vdW-DF2 gives a neutral Zr vacancy (site 2 of 3) in Hf3Zr5N8 (space group P-1) (32-atom cell, from the pure elements) (remark: doubtful: it includes the strain energy of another functional's geometry) a formation enthalpy of 1.12 eV.

rVV10 predicts that neutral antisite I on the Br sublattice (I_Br) (site 1 of 2) in Br2 I2 Pt1 (space group P-1) (30-atom supercell, referenced to the pure elements) has a formation enthalpy of 0.11 eV.

hybrid DFT (HSE06) predicts that a neutral Y vacancy (V_Y) in YScIn2N4 (yttrium scandium indium nitride) (space group Cmmm) (32-atom supercell, referenced to the pure elements) (remark: doubtful: it includes the strain energy of another functional's geometry) has a formation enthalpy of 10.37 eV.

DFT (r2SCAN) gives a neutral S vacancy (V_S) (next to 2 Mo and 1 W) in a sheet of NbW2Mo2S10 (niobium tungsten molybdenum sulfide) (30-atom supercell, referenced to the pure elements) (remark: doubtful: it includes the strain energy of another functional's geometry) a formation enthalpy of 2.78 eV.

DFT (PBEsol) gives neutral antisite Ni on the Fe sublattice (Ni_Fe) in Fe-Co-Ni compound FeCoNi4 (space group Pmm2) (36-atom supercell, referenced to the pure elements) a formation enthalpy of 0.08 eV.

SOGGA predicts that a neutral La vacancy (V_La) (next to 4 As and 2 Se) in As3 La4 Se1 (space group P2/c) (32-atom supercell, referenced to the pure elements) (remark: doubtful: it includes the strain energy of another functional's geometry) has a formation enthalpy of 4.93 eV.

hybrid DFT (HSE06) gives a neutral B-on-Ni antisite in NiB (space group C2/c) (32-atom cell, B-rich) (remark: doubtful: it includes the strain energy of another functional's geometry) a formation enthalpy of 1.44 eV.

DFT (r2SCAN) gives a neutral Al vacancy (V_Al) in Pd-Cu-Al compound PdCuAl2 (space group P4/mmm) (32-atom supercell, referenced to the pure elements) (remark: doubtful) a formation enthalpy of 1.33 eV.